YScTa2O8 (space group C2), P substituting for O (site 4 of 4), 1 in 16 | MACE-MPA-0+D3(BJ) (machine-learned potential) | ΔE_sub 7.2 eV
alpha-SnO (space group P4/nmm), Pb substituting for Sn, 1 in 16 | r²SCAN+rVV10 | ΔE_sub 0.2 eV
ordered Ag2Te0.5Se2.5 (space group I4/m), substitutional Cl impurity at the Se site (next to 5 Ag and 1 Te), 1 out of 15 | HSE06 (remark: doubtful: it includes the strain energy of another functional's geometry) | ΔE_sub -1.1 eV
Ba8AuN2 (space group P-1), substitutional P impurity at the N site, 1 out of 6 | TM (remark: doubtful: it includes the strain energy of another functional's geometry) | ΔE_sub -0.6 eV
Ga4NAs2Sb (space group I-4), substitutional O impurity at the N site, 1 out of 4 | r²SCAN | ΔE_sub -1.6 eV
ζ′-Au5Sn, substitutional Sb impurity at the Au site (next to 9 Au and 3 Sn), 1 out of 20 | LDA (remark: doubtful: it includes the strain energy of another functional's geometry) | ΔE_sub 0.6 eV
SnGe (space group P-4m2), Sb substituting for Ge (next to 2 Ge and 2 Sn), 1 in 16 | AM05 | ΔE_sub 0.2 eV
In3GaAl2As6 (space group Cm), Pb substituting for In (site 2 of 3), 1 in 9 | PET-OMAD-S (machine-learned potential) | ΔE_sub 1.1 eV